Calculated properties

According to harmonic transition-state theory on r2SCAN+rVV10//rev-vdW-DF2, the step HCOOH* → COOH* + H* on TMM-precovered Ru(0001) (2.9 TMM/nm²) (1.02 nm² cell, tmm: trimethylenemethane) (remark: the same calculation in rev-vdW-DF2 missed its lab check on clean surfaces' barriers; the barrier may be far too high, as the top wasn't joined to the reactant; any barrier to entering the layer is left out; no saddle, as the path falls straight to the products) has a log10 γ (reaction probability per gas-phase collision with the surface, no blocking by the layer, 300 °C) of -1.8.
At the harmonic transition-state theory on RPBE//rev-vdW-DF2 level, the reaction Ti(N(CH3)2)3(Cp)* → Ti(N(CH3)2)2(Cp)* + N(CH3)2* on Si-terminated C54-TiSi2(111) precovered with 3.3 N(CH3)2 per nm² (1.82 nm² of surface per periodic cell) (remark: may be too fast, as any rise to the separated fragments isn't counted) shows a log10 γ (reaction probability per gas-phase collision with the surface, no blocking by the layer, 300 °C) of -33.9.
At the harmonic transition-state theory on RPBE//rev-vdW-DF2 level, the reaction Pt(CH3)2(CO)2* → Pt(CH3)2(CO)* + CO* on Si-terminated PtSi(011) (axes b < a < c) precovered with 5.7 I per nm² (1.58 nm² of surface per periodic cell) (remark: the barrier may be too high, as the path starts above the reactants' lowest state; no saddle was found on the path; may be too fast, as any rise to the separated fragments isn't counted) shows a log10 γ (reaction probability per gas-phase collision with the surface, no blocking by the layer, 300 °C) of -15.4.
At the harmonic transition-state theory on optB88-vdW//rev-vdW-DF2 level, the dissociation of adsorbed SiH3I to adsorbed SiH2I and H on Sc/Si-terminated ScSi(010) (unit cell with c < a < b) (remark: the same calculation in rev-vdW-DF2 missed its lab check on barriers; the path may rise further; the barrier may be far too high, as the path may not begin at the reactant's lowest pose; it probably has a faster way to split; only an estimate, as no saddle converged) shows a log10 of the fraction of gas-phase collisions with the surface that lead to reaction at 300 °C of 0.0.
At the harmonic transition-state theory on r2SCAN+rVV10//rev-vdW-DF2 level, the reaction AlH3(N(CH3)3)* → AlH3* + N(CH3)3* on Ir(111) precovered with 1.9 hfac per nm² (1.61 nm² cell, hfac: hexafluoroacetylacetonate) (remark: the same calculation in rev-vdW-DF2 missed its lab check on clean surfaces' barriers; the barrier may be too high, as the path starts above the reactants' lowest state; only an estimate, as no saddle converged; may be too fast, as any rise to the separated fragments isn't counted; further bonds break past the saddle) shows a log10 γ (reaction probability per gas-phase collision with the surface, no blocking by the layer, 300 °C) of 0.0.
According to harmonic transition-state theory on optB88-vdW//rev-vdW-DF2, the surface reaction Si2H6_ad → SiH3SiH2_ad + H_ad on Si-terminated TaSi2(10-12) in the presence of 7.9 coadsorbed Br per nm² (1.53 nm² of surface per periodic cell) (remark: the same calculation in rev-vdW-DF2 missed its lab check on clean surfaces' barriers; the layer has a lower arrangement that the search missed; the saddle has no imaginary mode on a rigid slab; the surface itself rearranges; the layer rearranges into a higher form than its reference, and a lower one may exist; may include a further rebuilding of the surface; DFT didn't follow the whole path) has a log10 γ (reaction probability per gas-phase collision with the surface, no blocking by the layer, 300 °C) of -11.4.
According to harmonic transition-state theory on rev-vdW-DF2, the reaction Cu(acac)2* → Cu(CH3C(O)CHC(CH2)O)(acac)* + H* on Al-terminated θ-CuAl2(001) precovered with 16.4 H per nm² (1.83 nm² cell, acac: acetylacetonate) (remark: this method missed its lab check on clean surfaces' barriers; the barrier may be too high, as the path starts above the reactants' lowest state; the surface itself rearranges; the layer rearranges into a higher form than its reference, and a lower one may exist; may include a further rebuilding of the surface; may be too fast, as any rise to the separated fragments isn't counted) has a log10 γ (reaction probability per gas-phase collision with the surface, no blocking by the layer, 300 °C) of 0.0.
At the harmonic transition-state theory on rev-vdW-DF2 level, BH3(ads) → BH2(ads) + H(ads) on Mo(321) at a F precoverage of 10.8 nm⁻² (1.11 nm² of surface per periodic cell) (remark: this method missed its lab check on clean surfaces' barriers; any barrier to entering the layer is left out) shows a log10 γ (reaction probability per gas-phase collision with the surface, no blocking by the layer, 300 °C) of 0.0.
According to harmonic transition-state theory on r2SCAN+rVV10//rev-vdW-DF2, the reaction Ni(CH2CHCH2)(Cp)* → Ni(CH2CCH2)(Cp)* + H* on Ni-terminated δ-Ni2Si(100) (axes b < a < c) precovered with 22.9 Ni per nm² (1.05 nm² of surface per periodic cell) (remark: the same calculation in rev-vdW-DF2 missed its lab check on clean surfaces' barriers; may include the slab's own magnetism; the program warned about an electronic state; may be too fast, as any rise to the separated fragments isn't counted) has a log10 of the fraction of gas-phase collisions with the surface that lead to reaction at 300 °C of 0.0.
According to harmonic transition-state theory on optB88-vdW//rev-vdW-DF2, the reaction Ru(dmbd)(CO)3* → Ru(CO)3* + dmbd* on Al-terminated RuAl(100) precovered with 1.2 dmbd per nm² (1.61 nm² cell, dmbd: 2,3-dimethylbutadiene) (remark: the same calculation in rev-vdW-DF2 missed its lab check on clean surfaces' barriers; any barrier to entering the layer is left out; may be too fast, as any rise to the separated fragments isn't counted) has a log10 γ (reaction probability per gas-phase collision with the surface, no blocking by the layer, 300 °C) of 0.0.
At the harmonic transition-state theory on optB88-vdW//rev-vdW-DF2 level, the reaction MoH2Cp2* → MoHCp2* + H* on Si-terminated tetragonal MoSi2(112) precovered with 3.6 N(CH3)2 per nm² (1.65 nm² of surface per periodic cell) (remark: the same calculation in rev-vdW-DF2 missed its lab check on clean surfaces' barriers; any barrier to entering the layer is left out; may be too fast, as any rise to the separated fragments isn't counted) shows a log10 γ (reaction probability per gas-phase collision with the surface, no blocking by the layer, 300 °C) of -6.8.
According to harmonic transition-state theory on RPBE//rev-vdW-DF2, the reaction RuO4* → RuO3* + O* on Ru/Si-terminated CsCl-type RuSi(110) precovered with 14.4 Si per nm² (0.97 nm² of surface per periodic cell) (remark: the surface itself rearranges; the barrier may be far too high, as the top wasn't joined to the reactant; no saddle, as the path falls straight to the products; may be too fast, as any rise to the separated fragments isn't counted; further bonds break past the saddle) has a log10 of the fraction of gas-phase collisions with the surface that lead to reaction at 300 °C of 0.0.
According to harmonic transition-state theory on RPBE//rev-vdW-DF2, the reaction Al(CH3)2Cl* → Al(CH3)2* + Cl* on Al-terminated γ-TiAl(110) precovered with 4.4 N(CH3)2 per nm² (1.37 nm² of surface per periodic cell) (remark: the saddle has no imaginary mode on a rigid slab; the layer rearranges into a higher form than its reference, and a lower one may exist; may be too fast, as any rise to the separated fragments isn't counted) has a log10 γ (reaction probability per gas-phase collision with the surface, no blocking by the layer, 300 °C) of -25.7.
At the harmonic transition-state theory on rev-vdW-DF2 level, the reaction HCHO* → HCO* + H* on Rh(111) precovered with 3.0 PF3 per nm² (1.01 nm² cell) (remark: this method missed its lab check on clean surfaces' barriers; any barrier to entering the layer is left out) shows a log10 γ (reaction probability per gas-phase collision with the surface, no blocking by the layer, 300 °C) of 0.0.
At the harmonic transition-state theory on r2SCAN+rVV10//rev-vdW-DF2 level, Al(C2H5)3* → Al(C2H5)2* + C2H5* on Cl-precovered (6.9 nm⁻²) Al/Sc-terminated Al3Sc(111) (1.16 nm² of surface per periodic cell) (remark: the same calculation in rev-vdW-DF2 missed its lab check on clean surfaces' barriers; the layer rearranges into a higher form than its reference, and a lower one may exist; any barrier to entering the layer is left out; may be too fast, as any rise to the separated fragments isn't counted) shows a log10 γ (reaction probability per gas-phase collision with the surface, no blocking by the layer, 300 °C) of -3.3.
According to harmonic transition-state theory on optB88-vdW//rev-vdW-DF2, the reaction Co(acac)3* → Co(acac)2* + acac* on Co/Si-terminated CoSi(100) precovered with 2.6 CH3 per nm² (1.56 nm² cell, acac: acetylacetonate) (remark: the same calculation in rev-vdW-DF2 missed its lab check on clean surfaces' barriers; the surface itself rearranges; any barrier to entering the layer is left out; DFT didn't follow the whole path; an earlier saddle may be higher; may be too fast, as any rise to the separated fragments isn't counted) has a log10 γ (reaction probability per gas-phase collision with the surface, no blocking by the layer, 300 °C) of -0.8.
At the harmonic transition-state theory on optB88-vdW//rev-vdW-DF2 level, SiH3N(CH3)2* → N(CH3)2* + SiH3* on PF3-precovered (2.6 nm⁻²) Ni/Si-terminated NiSi(111) (1.16 nm² of surface per periodic cell) (remark: the same calculation in rev-vdW-DF2 missed its lab check on clean surfaces' barriers; the saddle has no imaginary mode on a rigid slab; the layer rearranges into a higher form than its reference, and a lower one may exist; may be too fast, as any rise to the separated fragments isn't counted) shows a log10 γ (reaction probability per gas-phase collision with the surface, no blocking by the layer, 300 °C) of 0.0.
According to harmonic transition-state theory on r2SCAN+rVV10//rev-vdW-DF2, SiH3Cl(ads) → SiH2Cl(ads) + H(ads) on Si-terminated IrSi(011), axes b < a < c, at an F precoverage of 5.1 nm⁻² (1.57 nm² of surface per periodic cell) (remark: the same calculation in rev-vdW-DF2 missed its lab check on clean surfaces' barriers; any barrier to entering the layer is left out) has a log10 γ (reaction probability per gas-phase collision with the surface, no blocking by the layer, 300 °C) of 0.0.
According to harmonic transition-state theory on RPBE//rev-vdW-DF2, the elementary step SiH3N(CH3)2* → N(CH3)2* + SiH3* over the Si termination of Mo3Si(110) in the presence of preadsorbed molybdenum (17.7 atoms/nm²) (1.35 nm² of surface per periodic cell) (remark: may be too fast, as any rise to the separated fragments isn't counted; further bonds break past the saddle) has a log10 of the fraction of gas-phase collisions with the surface that lead to reaction at 300 °C of 0.0.
According to harmonic transition-state theory on optB88-vdW//rev-vdW-DF2, SiH3Cl(ads) → SiH2Cl(ads) + H(ads) on Si-terminated NiSi2(111), CH2CHCH2-precovered at 5.2 nm⁻² (1.15 nm² of surface per periodic cell) (remark: the same calculation in rev-vdW-DF2 missed its lab check on clean surfaces' barriers; the layer has a lower arrangement that the search missed; the surface itself rearranges; the layer rearranges into a higher form than its reference, and a lower one may exist; the search may have missed a lower arrangement of the layer) has a log10 γ (reaction probability per gas-phase collision with the surface, no blocking by the layer, 300 °C) of -13.8.
According to harmonic transition-state theory on RPBE//rev-vdW-DF2, SiCl4* → SiCl3* + Cl* on Br-precovered, Si-terminated tetragonal WSi2(112) (6.4 Br/nm²) (1.24 nm² of surface per periodic cell) (remark: the layer has a lower arrangement that the search missed; the surface itself rearranges; counts from the reactant's rearranged layer; the top may be too high, as its layer is in a higher form than the reactant's; may be too fast, as any rise to the separated fragments isn't counted) has a log10 γ (reaction probability per gas-phase collision with the surface, no blocking by the layer, 300 °C) of -35.6.